Simulation summary

PET-OMAD-S (machine-learned potential) run on TlAlTe2 [I4/mcm] finished: formation enthalpy = -0.41 eV atom⁻¹
DFT-LDA run on Li2TaNbO6 [R3], R3 order with 60% unlike pairs finished: formation enthalpy = -2.90 eV atom⁻¹
DFT (PBE) run on AlSn [P-6m2] finished: formation enthalpy = 0.20 eV atom⁻¹
PET-MAD-S 1.6 (machine-learned potential) run on Li2CuP [Fm-3m] finished: formation enthalpy = -0.31 eV atom⁻¹
DFT (PBEsol) run on MnPt2Ni9 [P-3m1] finished: formation enthalpy = -0.07 eV atom⁻¹
PET-OMat-S (machine-learned potential) run on InTlNSb [P3m1] finished: formation enthalpy = 0.24 eV atom⁻¹
SevenNet-l3i5+D3(BJ) (machine-learned potential) run on LaScO3 [P3m1] finished: formation enthalpy = -3.43 eV atom⁻¹
TPSS run on Hf2Ti2MoN5 [R3m] (remark: doubtful: it includes the strain energy of another functional's geometry) finished: formation enthalpy = -1.48 eV atom⁻¹
MACE-MPA-0 (machine-learned potential) run on NaLiLa2Sn4O12 [Pm] finished: formation enthalpy = -2.28 eV atom⁻¹
PET-MAD-S 1.6 (machine-learned potential) run on SrHfS3 [P3m1] finished: formation enthalpy = -1.84 eV atom⁻¹
PET-OMAD-S (machine-learned potential) run on ZrCl [P63mc] (remark: doubtful: it includes the strain energy of another functional's geometry) finished: formation enthalpy = -0.97 eV atom⁻¹ [experimental value: ZrCl (R-3m): formation enthalpy = -63 kcal/mol (single crystal, 298.15 K)]
DFT (PBE) run on ScAlN2 [R-3m] finished: formation enthalpy = -1.49 eV atom⁻¹